DFT results

Compound; Case; Theory; Remark; Result
Si(100)-(2×1), with one H on each dimer atom; reaction Si-H* + SiHCl3 → Si-Cl* + SiH2Cl2 (ligand's swap with surface hydrogen), 1.18 nm² cell; transition-state theory on rev-vdW-DF2//r²SCAN+rVV10; not checked against measurements; "log_10 k(300 °C) for barrier crossing by the adsorbed reactant (k in s⁻¹) 0.1; log_10 k(400 °C) for barrier crossing by the adsorbed reactant (k in s⁻¹) 2.0"
otherwise adsorbate-free Si(001)-(2×1) capped by one monolayer of Ge; "reaction SiH2CH3* → SiH(CH3)* + H* (decomposition of an adsorbed fragment; the group's H moves to a surface Ge atom that is three or more bonds from its site, and its Si atom bonds to a surface Ge atom that is two bonds from its site) at the two atoms of one dimer (Ge-SiH2CH3 and Ge-H), 2.36 nm² supercell"; transition-state theory on r²SCAN+rVV10; "this method missed its lab check on barriers; a state with two lone dangling bonds may have a lower, spin-polarized form; the saddle may be that of another motion"; "log₁₀ of the first-order rate constant for barrier crossing at 400 °C, in s⁻¹ 1.9; log₁₀ of the first-order rate constant for barrier crossing at 600 °C, in s⁻¹ 4.4; log₁₀ of the first-order rate constant for barrier crossing at 800 °C, in s⁻¹ 5.9; log₁₀ of the first-order rate constant for barrier crossing at 1000 °C, in s⁻¹ 7.0"